With DFT-PBEsol, we obtain for AsBaPd (No. 187) a calculated bandgap of 0.00 eV. Calculations on Lu4Sb2BiAs (R-3m) (R-3m order with 40% unlike pairs) with DFT-r2SCAN yield a calculated bandgap of 0.00 eV. Calculations on LiAuF2 (R-3m) with GW (G0W0@r²SCAN) yield a calculated bandgap of 2.51 eV. Calculations on Pb2CdSnS4 (P4mm) (+1.5% biaxial strain in the (001) plane, other dimensions held) with BEEF-vdW (remark: doubtful: the gap is so narrow that the bands may be crossed or inverted) yield a calculated bandgap of 0.09 eV. Calculations on O₄Pb₃ (No. 55) ((001)-plane biaxial strain: -1%) with DFT-r2SCAN yield a calculated bandgap of 1.31 eV. Experimentally, O4Pb3 (P42/mbc) has a band gap of 2.1 eV (n-type). With HSEsol, we obtain for YbCoIn2 (Cmcm) a calculated bandgap of 0.00 eV. Calculations on coesite (O₂Si) ((100)-plane biaxial strain: +2%) with evGW0@r²SCAN yield a calculated bandgap of 9.04 eV. As measured, unstrained O2Si (phase not stated) has a band gap of 9.0 eV (indirect). With rVV10, we obtain for C₂H₇NS (No. 9) (pressurized to 1.5 GPa) a calculated bandgap of 3.55 eV. With SCAN, we obtain for AlPd₂Pt₂ (No. 139) a calculated bandgap of 0.00 eV. Calculations on C₃₂H₃₀O₈S₂ (No. 2) (pressurized to 0.5 GPa) with r²SCAN+D3(BJ) yield a calculated bandgap of 0.77 eV. Calculations on Al₅Ni₄Ti (No. 123) with DFT-PBEsol yield a calculated bandgap of 0.00 eV. With HSE06+D3(BJ), we obtain for CaS₂ (No. 205) a calculated bandgap of 3.83 eV. With DFT-HSE06, we obtain for Cl₁₂ReTe₂ (No. 2) (+2.4% strain along [001], no Poisson relaxation) a calculated bandgap of 2.35 eV. Calculations on karrooite (MgTi2O5) (Cmcm) (+5.4% shear strain between [010] and [100]) with DFT-HSE06 yield a calculated bandgap of 4.42 eV. As measured, unstrained MgTi2O5 (Cmcm) has a band gap of 3.6 eV (298 K). With DFT-HSE06, we obtain for TaPt6Pb (Amm2) (-1% biaxial strain in the (100) plane) a calculated bandgap of 0.00 eV. Calculations on an atomically thin sheet of Se₃Sn₄Te (in-plane εxx = εyy = +1.5%) with GLLB-SC yield a calculated bandgap of 2.00 eV. With mTASK, we obtain for PSc (No. 187) (+3% strain along [112̄0], no Poisson relaxation) a calculated bandgap of 0.00 eV. Experimentally, unstrained PSc (Fm-3m) has a band gap of 1.1 eV. Calculations on C4H9P7 (P21/m) with HSE12s yield a calculated bandgap of 0.00 eV. Calculations on AgAu₂Bi₂In (No. 115) with DFT-HSE06 yield a calculated bandgap of 0.00 eV. With PBEsol+DMFT, we obtain for FePd2Ni (P2/m) (at 4 GPa) a calculated bandgap of 0.00 eV. Calculations on Hg₄SSe₂Te (No. 5) with SCAN+rVV10 yield a calculated bandgap of 0.00 eV. Calculations on Ga₂N₃Ti₅ (No. 166) (pressurized to 6 GPa) with DFT-r2SCAN yield a calculated bandgap of 0.00 eV. Calculations on MoMnIrGe (F-43m) (-2% uniaxial strain along [001]) with DFT-PBEsol (remark: doubtful) yield a calculated bandgap of 0.00 eV. Calculations on Co₄Ir₂MoTi (No. 38) with DFT-HSE06 yield a calculated bandgap of 0.00 eV. Calculations on Cd₂SSn₂Te₃ (No. 47) with DFT-HSE06 yield a calculated bandgap of 0.00 eV. Calculations on AlCrLu₂O₆ (No. 123) with DFT-PBEsol (remark: not the ground state) yield a calculated bandgap of 0.34 eV. Calculations on rock-salt NV (pressurized to 16 GPa) with r²SCAN-L yield a calculated bandgap of 0.00 eV. Experiment gives NV (NaCl type, Fm-3m) at ambient pressure a band gap of 0 eV (a metal, no gap). Calculations on Fe₇N₂Tl (No. 123) with SCAN yield a calculated bandgap of 0.00 eV. With DFT-HSE06, we obtain for Al₂AsIn₃Sb₄ (No. 44) (keeping the In₃Ga₂AsSb₄ lattice) a calculated bandgap of 0.79 eV. With DFT-HSE06, we obtain for CsAgAu2Se2 (C2/m) (+0.8% biaxial strain in the (001) plane) a calculated bandgap of 2.62 eV. Calculations on Hf3TiTa4Si4 (Amm2) (-3% uniaxial strain along [010], other dimensions held) with DFT-HSE06 yield a calculated bandgap of 0.00 eV. Calculations on Bi₃Sb₂Se (No. 71) with HSE12s+SOC yield a calculated bandgap of 0.00 eV.